Calculations on Co3PdNi4 [R3m] with SOGGA yield a density of states N(E) averaged over approximately EF ± 0.4 eV of 1.258 states/eV per atom, a degree of spin polarisation around EF of -63.90 % and a largest local magnetic moment (spin contribution) of 1.773 μ_B.